Simulation summary

Formula & Symmetry & Theory & Remark & Energy relative to the composition-weighted average of CdHgZn2Te4 and CdHgZn2Se4 in their Cm forms [meV/atom] \\
\hline
CdHgZn2Te2Se2 & Cm & r2SCAN+D4 & doubtful: it includes the strain energy of another functional's geometry & 12.62 \\